First-principles data

amorphous-like RuO2 layer on Ru(0001) with 3.8 surface OH per nm² (modelling Ru's native oxide), reaction Ru(EtCp)2 → C14H17Ru* + H* (by C-H scission, and then H2O leaves to the gas; Ru(EtCp)2 = bis(ethylcyclopentadienyl)ruthenium) at a full inhibitor layer of pyridine (bound by pyridine → pyridine*; 1.9 per nm²), 1.57 nm² cell, gas at 10 Pa by transition-state theory on rev-vdW-DF2//r²SCAN+rVV10 (remark: not checked against measurements; its electronic state is in doubt; one patch of a glass that a learned potential made; the reference layer relaxed to a lower form; with estimated vibrations) => log10 of the net rate per site in s⁻¹, ignoring competing reactions (150 °C) -5.5, log10 of the net rate per site in s⁻¹, ignoring competing reactions (250 °C) -4.7, log10 of the net rate per site in s⁻¹, ignoring competing reactions (350 °C) -4.1
bare Cu(111), reaction Ru(dmpd)2 → Ru(dmpd)* + dmpd* (Ru(dmpd)2 = bis(2,4-dimethylpentadienyl)ruthenium) at a full inhibitor layer of butanethiol (bound by BuSH → C4H9S* + ½ H2; 6.1 per nm²), less one molecule per cell,, 1.48 nm² cell, gas at 10 Pa by transition-state theory on r²SCAN+rVV10 (remark: not checked against measurements; a surface atom is drawn up, over an unknown barrier; from a constrained structure, not a true saddle; its electronic state is in doubt; the final products' energy is unknown; with estimated vibrations) => log10 of the net rate per site in s⁻¹, ignoring competing reactions (150 °C) -56.9, log10 of the net rate per site in s⁻¹, ignoring competing reactions (250 °C) -46.2, log10 of the net rate per site in s⁻¹, ignoring competing reactions (350 °C) -38.8
Si(100)-(2×1), with one OH and one H on each dimer, and every OH on the same side of the row, reaction O-H* + Hf(NEtMe)4 → O-Hf(NEtMe)3* + HNEtMe (Hf(NEtMe)4 = tetrakis(ethylmethylamido)hafnium), 1.18 nm² cell, gas at 10 Pa by transition-state theory on optB88-vdW//r²SCAN+rVV10 (remark: r2SCAN+rVV10 missed its lab check on sticking probabilities; an upper limit; crowded by its periodic images; no saddle was found) => log10 of the net rate per site in s⁻¹, ignoring competing reactions (150 °C) 4.1, log10 of the net rate per site in s⁻¹, ignoring competing reactions (250 °C) 4.1, log10 of the net rate per site in s⁻¹, ignoring competing reactions (350 °C) 4.0, log10 of the net rate per site in s⁻¹, ignoring competing reactions (450 °C) 4.0
amorphous Si3N4 film surface with NH2 and NH site densities of 4.3 and 4.3 nm⁻², respectively, reaction N-H* + Hf(NMe2)4 → N-Hf(NMe2)3* + HNMe2 (Hf(NMe2)4 = tetrakis(dimethylamido)hafnium) at a full inhibitor layer of pinacolborane (bound by HBpin + H* → BC6H12O2* + H2; 1.7 per nm²), 1.16 nm² cell, gas at 10 Pa by transition-state theory on ωB97M-V//r²SCAN+rVV10 (remark: not checked against measurements; its edge-sharing tetrahedra may be unusually reactive; one patch of a glass that a learned potential made; the slab has a lower form; with estimated vibrations) => log10 of the net rate per site in s⁻¹, ignoring competing reactions (150 °C) -12.2, log10 of the net rate per site in s⁻¹, ignoring competing reactions (250 °C) -11.5, log10 of the net rate per site in s⁻¹, ignoring competing reactions (350 °C) -11.0